First-principles data

monoclinic Sr2Ir2InSn3 in Cm
functional: r²SCAN
number of electrons in occupied 5s states per Sn atom: 1.5
EF-referenced center of mass of the occupied Sn 5s partial DOS: -7.57 eV
number of electrons in occupied 5p states per Sn atom: 2.9
EF-referenced center of mass of the occupied Sn 5p partial DOS: -3.01 eV

tetragonal Zr2Ru5B2Sb in P4/mbm
functional: r²SCAN
number of electrons in occupied 5s states per Sb atom: 1.4
EF-referenced center of mass of the occupied Sb 5s partial DOS: -11.04 eV
number of electrons in occupied 5p states per Sb atom: 3.2
EF-referenced center of mass of the occupied Sb 5p partial DOS: -4.83 eV

orthorhombic AcSeCl in Pnma
functional: r²SCAN+rVV10
number of electrons in occupied 6d states per Ac atom: 1.7
number of electrons in occupied 5f states per Ac atom: 0.4
mean energy of the filled actinium 5f states measured from the valence band edge: -2.64 eV
number of electrons in occupied 4p states per Se atom: 4.6
mean energy of the filled selenium 4p states measured from the valence band edge: -1.24 eV
number of electrons in occupied 3p states per Cl atom: 5.3

cubic PtIn8O8 in Fm-3m
functional: r²SCAN
number of electrons in occupied 2p states per O atom: 4.9
mean energy of the filled oxygen 2p states measured from the valence band edge: -3.40 eV

tetragonal La2Sc2O in P4/mmm
functional: r²SCAN
number of electrons in occupied 5d states per La atom: 2.5
EF-referenced center of mass of the occupied La 5d partial DOS: -1.11 eV
number of electrons in occupied 4f states per La atom: 0.1
EF-referenced center of mass of the occupied La 4f partial DOS: -1.17 eV
number of electrons in occupied 3d states per Sc atom: 1.5
EF-referenced center of mass of the occupied Sc 3d partial DOS: -1.02 eV

tetragonal LaAuGa3 in I-4m2
functional: r²SCAN
number of electrons in occupied 5d states per La atom: 2.1
EF-referenced center of mass of the occupied La 5d partial DOS: -2.45 eV
number of electrons in occupied 4f states per La atom: 0.2
EF-referenced center of mass of the occupied La 4f partial DOS: -1.75 eV
number of electrons in occupied 5d states per Au atom: 9.5
EF-referenced center of mass of the occupied Au 5d partial DOS: -5.13 eV

orthorhombic Zr2TiNi2 in Immm
functional: r²SCAN
number of electrons in occupied 4d states per Zr atom: 3.1
EF-referenced center of mass of the occupied Zr 4d partial DOS: -1.81 eV
number of electrons in occupied 3d states per Ti atom: 3.0
EF-referenced center of mass of the occupied Ti 3d partial DOS: -1.75 eV
number of electrons in occupied 3d states per Ni atom: 8.8
EF-referenced center of mass of the occupied Ni 3d partial DOS: -2.65 eV

tetragonal HfPd9Sb2 in P4/mmm
functional: r²SCAN
number of electrons in occupied 5p states per Sb atom: 3.1
EF-referenced center of mass of the occupied Sb 5p partial DOS: -4.87 eV

orthorhombic LiLaHf2N4 in Cmcm
functional: r²SCAN
number of electrons in occupied 5d states per La atom: 1.4
mean energy of the filled lanthanum 5d states measured from the valence band edge: -2.56 eV
number of electrons in occupied 4f states per La atom: 0.2
mean energy of the filled lanthanum 4f states measured from the valence band edge: -1.61 eV
number of electrons in occupied 5d states per Hf atom: 2.0
mean energy of the filled hafnium 5d states measured from the valence band edge: -3.01 eV

orthorhombic BaMg6Zn6 in Immm
functional: r²SCAN
number of electrons in occupied 5p states per Ba atom: 6.0
EF-referenced center of mass of the occupied Ba 5p partial DOS: -13.48 eV
number of electrons in occupied 3d states per Zn atom: 10
EF-referenced center of mass of the occupied Zn 3d partial DOS: -7.48 eV

orthorhombic Cs2RbSnSb2 in Ibam
functional: r²SCAN+rVV10
number of electrons in occupied 5p states per Sn atom: 2.3
number of electrons in occupied 5s states per Sb atom: 1.7
EF-referenced center of mass of the occupied Sb 5s partial DOS: -8.92 eV
number of electrons in occupied 5p states per Sb atom: 4.1
EF-referenced center of mass of the occupied Sb 5p partial DOS: -2.00 eV

triclinic Ti2VO3(PO4) in P1
functional: r²SCAN+U
number of electrons in occupied 2p states per O atom: 5.0
mean energy of the filled oxygen 2p states measured from the valence band edge: -5.54 eV

cubic Ba2HfTcO6 in Fm-3m
functional: r²SCAN
number of electrons in occupied 2p states per O atom: 5.1
mean energy of the filled oxygen 2p states measured from the valence band edge: -3.60 eV

monoclinic KBC3F5 in P21/c
functional: r²SCAN
number of electrons in occupied 3p states per K atom: 6.0
mean energy of the filled potassium 3p states measured from the valence band edge: -11.85 eV
number of electrons in occupied 2p states per B atom: 1.0
mean energy of the filled boron 2p states measured from the valence band edge: -5.93 eV
number of electrons in occupied 2p states per C atom: 2.5
mean energy of the filled carbon 2p states measured from the valence band edge: -4.81 eV

hexagonal Gd2Tl in P63/mmc
functional: r²SCAN
number of electrons in occupied 6p states per Tl atom: 2.4
EF-referenced center of mass of the occupied Tl 6p partial DOS: -1.41 eV

monoclinic Hg3(SO4)2(OH)2·H2O in C2/c
functional: r²SCAN+rVV10
number of electrons in occupied 5d states per Hg atom: 9.9
mean energy of the filled mercury 5d states measured from the valence band edge: -4.78 eV
number of electrons in occupied 1s states per H atom: 0.3
mean energy of the filled hydrogen 1s states measured from the valence band edge: -6.84 eV
number of electrons in occupied 3p states per S atom: 1.2
mean energy of the filled sulfur 3p states measured from the valence band edge: -6.25 eV